## C$_{3}$Si$_{3}$Ti$_{2}$V$_{4}$ in #15
r²SCAN results
electrons per atom (filled shells, Ti 3d): 2.9
band centre from the Fermi level (filled shells, Ti 3d): -2.89 eV
electrons per atom (filled shells, V 3d): 3.9
band centre from the Fermi level (filled shells, V 3d): -2.87 eV
electrons per atom (filled shells, Si 3p): 2.9
band centre from the Fermi level (filled shells, Si 3p): -4.03 eV

## Ru$_{4}$SnTi$_{3}$ in #47
r²SCAN results
electrons per atom (filled shells, Ti 3d): 2.7
band centre from the Fermi level (filled shells, Ti 3d): -2.76 eV
electrons per atom (filled shells, Ru 4d): 7.4
band centre from the Fermi level (filled shells, Ru 4d): -2.93 eV
electrons per atom (filled shells, Sn 5s): 1.2
band centre from the Fermi level (filled shells, Sn 5s): -9.12 eV

## Cu$_{2}$Pt$_{8}$Sn in #12
r²SCAN results
electrons per atom (filled shells, Pt 5d): 9.0
band centre from the Fermi level (filled shells, Pt 5d): -3.34 eV
electrons per atom (filled shells, Cu 3d): 9.7
band centre from the Fermi level (filled shells, Cu 3d): -2.33 eV
electrons per atom (filled shells, Sn 5s): 1.3
band centre from the Fermi level (filled shells, Sn 5s): -8.97 eV

## BrLuO in #166
r²SCAN+rVV10 results
electrons per atom (filled shells, Lu 5d): 1.3
band centre from the valence band top (filled shells, Lu 5d): -2.83 eV
electrons per atom (filled shells, Lu 4f): 14
band centre from the valence band top (filled shells, Lu 4f): -2.53 eV
electrons per atom (filled shells, O 2p): 4.9
band centre from the valence band top (filled shells, O 2p): -2.74 eV

## Ba$_{3}$Br$_{2}$O$_{5}$Y$_{2}$ in #139
r²SCAN results
electrons per atom (filled shells, Br 4p): 5.7
band centre from the valence band top (filled shells, Br 4p): -2.04 eV

## In$_{5}$O$_{12}$Y$_{3}$ in #230
r²SCAN results
electrons per atom (filled shells, Y 4d): 1.1
band centre from the valence band top (filled shells, Y 4d): -2.44 eV
electrons per atom (filled shells, In 5s): 0.5
band centre from the valence band top (filled shells, In 5s): -4.44 eV
electrons per atom (filled shells, In 5p): 0.7
band centre from the valence band top (filled shells, In 5p): -2.64 eV

## Ce5Ga2Ge in I4/mcm
r²SCAN results
electrons per atom (filled shells, Ce 5d): 2.3
band centre from the Fermi level (filled shells, Ce 5d): -1.53 eV
electrons per atom (filled shells, Ce 4f): 1.1
band centre from the Fermi level (filled shells, Ce 4f): -0.40 eV
electrons per atom (filled shells, Ga 4s): 1.1
band centre from the Fermi level (filled shells, Ga 4s): -5.90 eV

## C$_{3}$Ca$_{3}$S in #8
r²SCAN results
electrons per atom (filled shells, C 2p): 3.6
electrons per atom (filled shells, S 3p): 5.4
band centre from the valence band top (filled shells, S 3p): -3.77 eV

## Ca$_{2}$Ge$_{4}$Pt$_{3}$Ti in #115
r²SCAN results
electrons per atom (filled shells, Ge 4p): 3.1
band centre from the Fermi level (filled shells, Ge 4p): -3.36 eV

## AlSnSr$_{2}$Te$_{5}$ in #36
r²SCAN+rVV10 results
electrons per atom (filled shells, Te 5p): 4.8
band centre from the Fermi level (filled shells, Te 5p): -2.28 eV

## Y2RhGe2 in C2/m
r²SCAN results
electrons per atom (filled shells, Y 4d): 2.0
band centre from the Fermi level (filled shells, Y 4d): -2.42 eV
electrons per atom (filled shells, Rh 4d): 8.4
band centre from the Fermi level (filled shells, Rh 4d): -2.61 eV
electrons per atom (filled shells, Ge 4s): 1.3
band centre from the Fermi level (filled shells, Ge 4s): -8.95 eV

## Ga$_{5}$HfPt in #123
r²SCAN results
electrons per atom (filled shells, Ga 4p): 2.0
band centre from the Fermi level (filled shells, Ga 4p): -4.50 eV